ligand-exchange pathway from TaF5 + SiH2I2 to TaF4I + SiH2FI in the gas phase by ωB97M-V//ωB97X-D3(BJ) (remark: not checked against measurements) -> Δ‡H at 298 K (singlet PES, referenced to separated reactants) 38.4 kJ mol⁻¹
gas-phase reaction SiCl4 + NH3 → SiCl3(NH2) + HCl by PBE0-D3(BJ) (remark: not checked against measurements; the barrier from the reactants' complex may be much higher) -> single-step enthalpy barrier at 298 K from separated reactants 63.3 kJ mol⁻¹, activation entropy ΔS‡ at 298 K and 1 bar, elementary step, referenced to the isolated reactants -139 J/(mol K)
homogeneous gas reaction MoO2Br2 + H2 → MoH(O)(OH)Br2 (addition route) by CCSD(T)//ωB97X-D3(BJ) (remark: not checked against measurements; its basis overbinds saddles with such heavy atoms, so the barrier is probably too low) -> Δ‡H at 298 K (singlet PES, referenced to separated reactants) 180.4 kJ mol⁻¹
gas-phase ligand exchange WH2Cp2 + Al(CH3)3 → WH2(CH3)Cp + Al(CH3)2Cp by PBE0-D3(BJ)//ωB97X-D3(BJ) (remark: not checked against measurements; the saddle lies below the separated products; part of the path wasn't followed, so the barrier may be higher) -> Δ‡H at 298 K (singlet PES, referenced to separated reactants) 132.2 kJ mol⁻¹
gas-phase reaction SnEt4 + H2O → SnEt3(OH) + C2H6 by ωB97M(2)//PBE0-D3(BJ) (remark: not checked against measurements; the barrier from the reactants' complex may be much higher) -> single-step enthalpy barrier at 298 K from separated reactants 141.8 kJ mol⁻¹
gas-phase oxygen atom transfer reaction MoO2Br2 + CO → MoOBr2 + CO2 by PBE0-D3(BJ)//ωB97X-D3(BJ) (remark: the same calculation in ωB97M-V missed its lab check on activation energies) -> activation enthalpy at 298 K relative to the separated reactants on the triplet surface 223.6 kJ mol⁻¹
the gas-phase reaction Ru(C2H5)Cp(CO) + Si(OOH)(OSiH3)3 → RuH(OOSi(OSiH3)3)(C2H5)Cp(CO), second reactant: a molecular model of a hydroperoxide; surface modeled: silica by r2SCAN-D4//ωB97X-D3(BJ) (remark: not checked against measurements) -> Δ‡H at 298 K (singlet PES, referenced to separated reactants) 22.1 kJ mol⁻¹
gas-phase abstraction Ru(cymene)(tmm) + H → Ru(cyclo[C(CH(CH2)(CH3))CHCHC(CH3)CHCH])(tmm) + H2, cymene: p-cymene, tmm: trimethylenemethane by ωB97M-V//ωB97X-D3(BJ) (remark: this method missed its lab check on activation energies) -> ΔH‡ (298 K, doublet path, vs. separated reactants) 38.6 kJ mol⁻¹
gas-phase reaction Al(iPr-amd)Cl2 → Al(CH3)Cl2 + CH3CH(CH3)NCNCH(CH3)CH3, iPr-amd: N,N'-diisopropylacetamidinate by CCSD(T)//PBE0-D3(BJ) (remark: the same calculation in ωB97M-V missed its lab check on main-group barriers; the saddle lies below the separated products; a bond opens before this saddle, over an unknown barrier) -> activation enthalpy at 298 K (one step) 255.0 kJ mol⁻¹
gas-phase reaction HfCl3(NHtBu) → HfCl3(NH2) + Me2C=CH2 by PBE0-D3(BJ) (remark: not checked against measurements) -> enthalpy of activation at 298 K (one step) 260.8 kJ mol⁻¹, entropy of activation at 298 K and 1 bar (one step) 17 J/(mol K)
the gas-phase reaction CoCp2 + H2 → CoCpH + CpH by PBE0-D3(BJ) (remark: not checked against measurements; the saddle lies below the separated products; a ground state's spin is unsure; the products need a change of spin; oxidative addition wasn't searched) -> single-step enthalpy barrier at 298 K from separated reactants 133.3 kJ mol⁻¹, activation entropy ΔS‡ at 298 K and 1 bar, elementary step, referenced to the isolated reactants -105 J/(mol K)
gas-phase reaction SnEt4 → SnHEt3 + C2H4 by ωB97M(2)//PBE0-D3(BJ) (remark: not checked against measurements) -> enthalpy of activation at 298 K (one step) 319.4 kJ mol⁻¹
gas-phase conversion of WCl6 to WCl5I via protonolysis by HI with release of HCl by CCSD(T)//ωB97X-D3(BJ) (remark: the same calculation in ωB97M-V missed its lab check on activation energies; its basis overbinds saddles with such heavy atoms, so the barrier is probably too low) -> Δ‡H at 298 K (singlet PES, referenced to separated reactants) 114.3 kJ mol⁻¹
gas-phase reaction WCl5 + SiH3NHSiH3 → W(N(SiH3)2)Cl4 + HCl, second reactant: a molecular model of an imide bridge; surface modeled: silicon nitride by r2SCAN-D4//ωB97X-D3(BJ) (ωB97X-V for some structures) (remark: not checked against measurements; strong spin-orbit coupling is left out) -> ΔH‡ (298 K, doublet path, vs. separated reactants) 18.9 kJ mol⁻¹
gas-phase reaction TaF4(NMe2) → TaHF4 + MeN=CH2 by PBE0-D3(BJ) (remark: not checked against measurements; the saddle lies below the separated products) -> enthalpy of activation at 298 K (one step) 191.8 kJ mol⁻¹, entropy of activation at 298 K and 1 bar (one step) -5 J/(mol K)
gas-phase reaction SiCl3(NMe2) → SiHCl3 + MeN=CH2 by ωB97M-V//PBE0-D3(BJ) (remark: not checked against measurements) -> enthalpy of activation at 298 K (one step) 318.7 kJ mol⁻¹, activation Gibbs energy ΔG‡ at 298 K and 1 bar for a single step 319 kJ mol⁻¹, activation Gibbs energy ΔG‡ at 500 K and 1 bar for a single step 321 kJ mol⁻¹, activation Gibbs energy ΔG‡ at 700 K and 1 bar for a single step 322 kJ mol⁻¹
gas-phase reaction Lu(OMe)3 → LuH(OMe)2 + HCHO by PBE0-D3(BJ) (remark: not checked against measurements; the saddle lies below the separated products) -> enthalpy of activation at 298 K (one step) 173.3 kJ mol⁻¹, entropy of activation at 298 K and 1 bar (one step) -19 J/(mol K)
gas-phase reaction CH3CH2OH + SiCl(OSiH3)3 → HCl + Si(OSiH3)3(OCH2CH3), second reactant: a molecular model of a chloride; surface modeled: silica by ωB97M-V//ωB97X-D3(BJ) (remark: not checked against measurements) -> Δ‡H at 298 K (singlet PES, referenced to separated reactants) 38.8 kJ mol⁻¹
gas-phase reaction SiI3OC(CH3)(CHC(CH3)(O)) → CH3CCC(CH3)O + SiI3OH by ωB97M-V//PBE0-D3(BJ) (remark: this method missed its lab check on main-group barriers) -> activation enthalpy at 298 K (one step) 309.9 kJ mol⁻¹
gas-phase reaction MoOF3 + NH3 → MoOF2(NH2) + HF by CCSD(T)//PBE0-D3(BJ) (remark: not checked against measurements; the saddle lies below the separated products; the barrier from the reactants' complex may be much higher) -> single-step enthalpy barrier at 298 K from separated reactants 8.9 kJ mol⁻¹
ligand-exchange pathway from PtCl2(CO)2 + BH3 to PtHCl(CO)2 + BH2Cl in the gas phase by r2SCAN-D4//ωB97X-D3(BJ) (remark: not checked against measurements) -> Δ‡H at 298 K (singlet PES, referenced to separated reactants) -28.2 kJ mol⁻¹
reaction AlH(CH3)2(g) + SiH4(g) → Al(SiH3)(CH3)2(g) + H2(g) by PBE0-D3(BJ)//ωB97X-D3(BJ) (remark: not checked against measurements) -> Δ‡H at 298 K (singlet PES, referenced to separated reactants) 76.7 kJ mol⁻¹
gas-phase reaction SiH3(NSi2H6) + HF → SiH2F(NSi2H6) + H2, NSi2H6: disilylamido by ωB97M-V//PBE0-D3(BJ) (remark: not checked against measurements; the barrier from the reactants' complex may be much higher) -> single-step enthalpy barrier at 298 K from separated reactants 103.7 kJ mol⁻¹, ΔG‡ (298 K, 1 bar), one step, relative to separated reactants 146 kJ mol⁻¹, ΔG‡ (500 K, 1 bar), one step, relative to separated reactants 174 kJ mol⁻¹, ΔG‡ (700 K, 1 bar), one step, relative to separated reactants 203 kJ mol⁻¹
abstraction Si(OCH3)4(g) + H(g) → Si(OCH2)(OCH3)3(g) + H2(g) by ωB97M-V//ωB97X-D3(BJ) (remark: this method missed its lab check on activation energies) -> ΔH‡ (298 K, doublet path, vs. separated reactants) 27.0 kJ mol⁻¹
gas-phase reaction ZnMe2 + HF → ZnMeF + CH4 by CCSD(T)//PBE0-D3(BJ) (remark: not checked against measurements; the barrier from the reactants' complex may be much higher) -> single-step enthalpy barrier at 298 K from separated reactants 38.7 kJ mol⁻¹
gas-phase reaction MoO2(NMe2)2 → MoO2H(NMe2) + MeN=CH2 by PBE0-D3(BJ) (remark: not checked against measurements) -> enthalpy of activation at 298 K (one step) 202.9 kJ mol⁻¹, entropy of activation at 298 K and 1 bar (one step) -6 J/(mol K)
gas-phase reaction SiMe2Cl2 + H2O → SiMeCl2(OH) + CH4 by r2SCAN-D4//PBE0-D3(BJ) (remark: not checked against measurements; the barrier from the reactants' complex may be much higher) -> single-step enthalpy barrier at 298 K from separated reactants 169.6 kJ mol⁻¹
the gas-phase reaction SnH3F → SnH2 + HF by CCSD(T)//PBE0-D3(BJ) (remark: not checked against measurements) -> enthalpy of activation at 298 K (one step) 213.2 kJ mol⁻¹
gas-phase reaction HfCl4 + Si(OH)(OSiH3)3 → Hf(OH)Cl3 + SiCl(OSiH3)3, second reactant: a molecular model of a lone silanol; surface modeled: silica by PBE0-D3(BJ)//ωB97X-D3(BJ) (remark: not checked against measurements; the saddle lies below the separated products; another of the model's groups binds in the highest saddle, which may lie too low) -> Δ‡H at 298 K (singlet PES, referenced to separated reactants) 11.2 kJ mol⁻¹
gas-phase reaction Hf(CH3O)3Cp + SiH(OSiH3)3 → Hf(Si(OSiH3)3)(CH3O)2Cp + CH3OH, second reactant: a molecular model of a hydride; surface modeled: silica by r2SCAN-D4//ωB97X-D3(BJ) (remark: not checked against measurements; the saddle lies below the separated products) -> Δ‡H at 298 K (singlet PES, referenced to separated reactants) 136.9 kJ mol⁻¹
the gas-phase reaction YI3 + H2O → YI2(OH) + HI by ωB97M(2)//PBE0-D3(BJ) (remark: not checked against measurements; the saddle lies below the separated products; the reactants first form a complex; the barrier from the reactants' complex may be much higher) -> single-step enthalpy barrier at 298 K from separated reactants -20.8 kJ mol⁻¹
ligand-exchange pathway from BCl3 + Zn(C2H5)2 to BCl2CH2CH3 + Zn(C2H5)Cl in the gas phase by ωB97M-V//ωB97X-D3(BJ) (remark: not checked against measurements) -> Δ‡H at 298 K (singlet PES, referenced to separated reactants) 13.1 kJ mol⁻¹